crystal & space group & method & remark & result \\
\hline
PbSnZnSe3 & Imm2 & r²SCAN-L & doubtful: it includes the strain energy of another functional's geometry & enthalpy of formation -0.5 eV/atom \\
RuPdNi2B2 & #42 & optB88-vdW & doubtful: the average over energy may be far from the value at the Fermi level itself, and can even change the other way & average DOS within approximately ±0.2 eV of the Fermi level 0.532 states/eV per atom \\
Ti2Cu3Ni & Cmmm & DFT-PBEsol & - & atomic volume 13 Å3/atom \\
CsMnVF6 & P312 & DFT-r2SCAN & - & net magnetic moment μ 0.8 μ_B/atom \\